Computed values

We ran r2SCAN meta-GGA on a (1 0 -4)-oriented Magnéli phase O15V8 surface and found that its *CO adsorption energy ΔE from r2SCAN is -1.08 eV.
When a (1 1 0)-oriented F6MgZn2 surface (space group P4_2/mnm, no. 136) is calculated with r2SCAN meta-GGA, the *CO adsorption energy ΔE from r2SCAN is -0.50 eV.
When a (0 0 1)-oriented AlGa2Ru2 surface (space group I4/mmm, no. 139) (slab: large) is calculated with r2SCAN meta-GGA, the *CO adsorption energy ΔE from r2SCAN is -0.39 eV.
When La12Ni16Sb3Sn29Sr4 (space group Cmm2, no. 35) is calculated with r2SCAN meta-GGA (remark: −1.89 eV on another face), the *CO adsorption energy ΔE from r2SCAN is -2.29 eV.
We ran r2SCAN meta-GGA on a (0 0 1)-oriented Au2Ta9 surface (space group P4/nmm, no. 129) (slab: large) and found that its *CO adsorption energy ΔE from r2SCAN is -0.87 eV.
When the (0 0 1) surface of trivanadium heptoxide (V3O7) (space group C2, no. 5) is calculated with r2SCAN meta-GGA, the *CO adsorption energy ΔE from r2SCAN is -0.14 eV.
We ran r2SCAN meta-GGA on the (001) surface of Pd3Pb3Bi4 (space group Fmmm) (slab: large) and found that its *CO adsorption energy ΔE from r2SCAN is -1.06 eV.
We ran r2SCAN meta-GGA on a (0001)-oriented Cd5Ga5N8Zr16 surface (space group R3m, no. 160) and found that its *CO adsorption energy ΔE from r2SCAN is -0.34 eV.